Simulation summary

[DFT (PBEsol)] NbAu₂ in P6/mmm, no. 191, Zn atom occupying an Au lattice site (Zn_{Au}), 1 out of 18: substitution energy = 0.04 eV
[HSE06 hybrid DFT] SnTiO₃ in P1̄, no. 2, Bi atom occupying a Sn lattice site (Bi_{Sn}), 1 out of 6: substitution energy = 1.67 eV
[r2SCAN+SOC] Sc4Ir7Ge6 in Im-3m, Ga substituting for Ge, 1 in 12: substitution energy = 0.12 eV
[HSE06 hybrid DFT] wurtzite CdTe in P63mc, Zn substituting for Cd, 1 in 18 (remark: doubtful: it includes the strain energy of another functional's geometry): substitution energy = 0.04 eV
[rev-vdW-DF2] ZrTaMo₂S₈ in Pmm2, no. 25, Bi atom occupying a Mo lattice site (Bi_{Mo}) (site 1 of 2), 1 out of 4 (remark: doubtful: it includes the strain energy of another functional's geometry): substitution energy = 3.93 eV
[DFT (PBEsol)] La₂CuZn₄Ga₃ in C222, no. 21, Ag atom occupying a Zn lattice site (Ag_{Zn}) (site 3 of 3), 1 out of 12: substitution energy = 0.26 eV
[PET-OMat-S (machine-learned potential)] LaThPt4Si4 in C2/m, As substituting for Si (site 2 of 2), 1 in 12: substitution energy = 0.19 eV
[HSE06 hybrid DFT] Ge₆SSe₃Te₂ in P1, no. 1, As atom occupying a Te lattice site (As_{Te}) (site 2 of 2), 1 out of 8 (remark: doubtful: the cell isn't fully relaxed): substitution energy = 0.46 eV
[PET-OMat-S (machine-learned potential)] GeS2 in P42/nmc, Sn substituting for S, 1 in 16 (remark: doubtful: it includes the strain energy of another functional's geometry): substitution energy = 0.78 eV
[r2SCAN meta-GGA] MgLaRhSi₂ in I4̄m2, no. 119, Sb atom occupying a Si lattice site (Sb_{Si}), 1 out of 10: substitution energy = -0.25 eV
[HSE06 hybrid DFT] B11 TiAu, Hf atom occupying an Au lattice site (Hf_{Au}), 1 out of 16: substitution energy = 1.81 eV
[DFT (PBEsol)] YFeGe in I4/mmm, no. 139, Pb atom occupying a Ge lattice site (Pb_{Ge}), 1 out of 10: substitution energy = 1.70 eV